compound, symmetry, case, theory, remark, result
trigonal cesium scandium double molybdate, "P-3m1, #164", -0.5% [1-100] uniaxial strain, CHGNet 0.3.0 (machine-learned potential), -, strain energy E_s 0.088 meV/atom; uniaxial stress σ (positive in tension) -0.228 GPa
orthorhombic lead(II) zirconate, "Amm2, #38", +3% equibiaxial strain in (001), DFT-PBEsol, doubtful, strain energy E_s 20.10 meV/atom
HfNb2CN2, P3m1, +2.25% shear strain between [1-100] and [0001], MACE-MPA-0 (machine-learned potential), -, strain energy E_s 3.096 meV/atom; shear stress 3.904 GPa
Ga2Al5As7, C2, -1.5% biaxial strain in the (100) plane, PET-OMat-S+D3(BJ) (machine-learned potential), -, strain energy E_s 3.737 meV/atom; mean in-plane stress (negative in compression) -1.791 GPa